At the PET-OMat-S (machine-learned potential) level, CaMgS2 (Cmcm) shows a heat of formation of -1.7 eV atom⁻¹. According to PBEsol, RuCo2Ni2Al5 (P4mm) has a lowest q = 0 optical phonon frequency ν_opt (minus sign if imaginary) of 96.38 cm^-1.